Simulation summary

Compound  Case  Method  Remark  Smallest principal value of the zero-frequency dielectric tensor  Intermediate principal value of the static permittivity tensor  Highest principal value of the static permittivity tensor
perovskite PbTiO3  (001) film at +2% biaxial strain, space group Amm2, pseudocubic axes a ≤ b, single domain at 0 K and fixed strain  r2SCAN+rVV10 with PBEsol's Born charges and ε∞  this method missed its lab check; the cell is polar, so this may be a frozen ferroelectric's response  25.3  123  362
Ca-doped SrTiO$_{3}$ perovskite (4 Ca replacing Sr per 8 f.u.)  one quasi-random cell, (001) film clamped to the lattice of SrRuO3, space group Pm, pseudocubic axes a ≤ b, single domain at 0 K and fixed strain  DFT (LDA)  the same calculation in r2SCAN+rVV10 missed its lab check; the perovskite cell's tilts and polarity may come from its cation order; for one orientation of the dopants; the cell is polar, so this may be a frozen ferroelectric's response; omits the quantum motion that keeps real SrTiO3 non-polar  37.2  81.0  164
TiO$_{2}$ (rutile phase, 8-f.u. supercell, 1 Ti replaced with Sn)  (001)-oriented single-domain C2/m film, biaxial misfit strain u$_{m}$ = -2%, parent rutile axes ordered a ≤ b, 0 K, fixed-strain boundary conditions  DFT-PBEsol  the same calculation in r2SCAN+rVV10 missed its lab check; a very soft mode makes the permittivity uncertain normal to the film; functionals disagree over twofold along one direction; functionals give different space groups; undoped rutile TiO2 comes out much too soft  161  233  680
Al-doped rutile TiO$_{2}$ with 1 Al replacing Ti and 1 interstitial H per 8 formula units  most stable configuration considered, (001) epilayer with +2% biaxial strain, P1 symmetry, undistorted rutile axes ordered so that a ≤ b, one domain, fixed cell, 0 K  DFT (LDA)  the same calculation in r2SCAN+rVV10 missed its lab check; undoped rutile TiO2 comes out much too soft  72.5  92.6  160
rutile TiO2 with 1 Sc for Ti and 1 P for Ti in 8 formula units  lowest arrangement found, stress-free, space group Cm, the ideal rutile cell's axes a ≤ b, single domain at 0 K and fixed strain  r2SCAN+rVV10 with PBEsol's Born charges and ε∞  this method missed its lab check; the cell is polar, so this may be a frozen ferroelectric's response; undoped rutile TiO2 comes out much too soft  72.4  86.3  126
rutile TiO2 with 2 Y for Ti and 1 O vacancy in 8 formula units  lowest arrangement found, (101) film clamped to the lattice of IrO2, space group P1, the ideal rutile cell's axes, single domain at 0 K and fixed strain  DFT (LDA)  the same calculation in r2SCAN+rVV10 missed its lab check; the rutile cell is partly reconstructed; the cell is polar, so this may be a frozen ferroelectric's response; undoped rutile TiO2 comes out much too soft  21.7  33.3  57.6
rutile TiO2 with 2 Zr for Ti in 8 formula units  one quasi-random cell, stress-free, space group P1, the ideal rutile cell's axes a ≤ b, single domain at 0 K and fixed strain  DFT (LDA)  the same calculation in r2SCAN+rVV10 missed its lab check; a very soft mode makes the permittivity uncertain along one axis; the cell is polar, so this may be a frozen ferroelectric's response; undoped rutile TiO2 comes out much too soft  105  206  253
Al-doped rutile TiO$_{2}$ with 2 Al replacing Ti and 1 O vacancy per 16 formula units  most stable structure found, P1 symmetry, monodomain (101) film epitaxially constrained to MoO$_{2}$, axes referred to ideal rutile, evaluated at fixed strain and 0 K  r2SCAN+rVV10 with PBEsol's Born charges and ε∞  this method missed its lab check; the rutile cell can't hold a distortion that may lower it; for one orientation of the dopants; the cell is polar, so this may be a frozen ferroelectric's response; undoped rutile TiO2 comes out much too soft  29.1  107  237
perovskite SrTiO3 with 1 In for Ti and 1 Ta for Ti in 4 formula units  lowest arrangement found, stress-free, space group P1, pseudocubic axes a ≤ b ≤ c, single domain at 0 K and fixed strain  r2SCAN+rVV10 with PBEsol's Born charges and ε∞  this method missed its lab check; the cell is polar, so this may be a frozen ferroelectric's response; omits the quantum motion that keeps real SrTiO3 non-polar  50.4  72.9  79.7
rock-salt-structured MgO with Mg-site Be substitution (4 in 16 f.u.)  one quasi-random cell, (001) film clamped to the lattice of VN, space group P1, pseudocubic axes a ≤ b, single domain at 0 K and fixed strain  r2SCAN+rVV10 with PBEsol's Born charges and ε∞  this method missed its lab check; r2SCAN+rVV10 misses the rise in permittivity seen in real (Be,Mg)O films  8.00  9.06  11.9
perovskite SrHfO3 with 1 Ga for Hf and 1 Nb for Hf in 8 formula units  lowest arrangement found, stress-free, space group P-1, pseudocubic axes a ≤ b ≤ c, single domain at 0 K and fixed strain  r2SCAN+rVV10 with PBEsol's Born charges and ε∞  this method missed its lab check  28.3  31.1  41.3
anatase-phase TiO$_{2}$ in which 1 Y and 1 V replace Ti atoms in a cell of 8 formula units  most stable configuration found, fully relaxed cell, monoclinic Cm, parent anatase axes with a ≤ b, monodomain, constant strain, T = 0 K  DFT-PBEsol  the same calculation in r2SCAN+rVV10 missed its lab check; a very soft mode makes the permittivity uncertain along one axis; functionals disagree over twofold along one direction; functionals give different space groups; the cell is polar, so this may be a frozen ferroelectric's response  21.9  58.6  391
rutile TiO2 with 1 Y for Ti and 1 interstitial H in 8 formula units  lowest arrangement found, stress-free, space group P1, the ideal rutile cell's axes a ≤ b, single domain at 0 K and fixed strain  r2SCAN+rVV10 with PBEsol's Born charges and ε∞  this method missed its lab check; the cell is polar, so this may be a frozen ferroelectric's response; undoped rutile TiO2 comes out much too soft  29.0  70.0  99.4
perovskite-phase SrTiO$_{3}$ with In occupying 1 of the Ti sites and F occupying 1 of the O sites in 8 formula units  stress-free P1 cell, most stable ordering found, pseudocubic frame with a ≤ b ≤ c, single-domain state at 0 K, strain held fixed  DFT (LDA)  the same calculation in r2SCAN+rVV10 missed its lab check; the cell is polar, so this may be a frozen ferroelectric's response; omits the quantum motion that keeps real SrTiO3 non-polar  91.1  115  159
Al-doped, O-deficient anatase TiO$_{2}$ (2 Al_Ti + 1 V_O in 8 f.u.)  one SQS realization, zero-stress geometry, symmetry P$\bar{1}$, undistorted anatase axes a ≤ b, monodomain at 0 K with strain held fixed  r2SCAN+rVV10 with PBEsol's Born charges and ε∞  this method missed its lab check; the anatase cell is partly reconstructed  14.1  18.6  22.4
perovskite BaTiO$_{3}$:Sc,Ta (1 Sc_Ti + 1 Ta_Ti per 8 f.u.)  most stable configuration found, fully relaxed cell, monoclinic Cm, pseudocubic a ≤ b ≤ c, monodomain, constant strain, T = 0 K  DFT-PBEsol  the same calculation in r2SCAN+rVV10 missed its lab check; the cell is polar, so this may be a frozen ferroelectric's response  30.4  65.9  74.4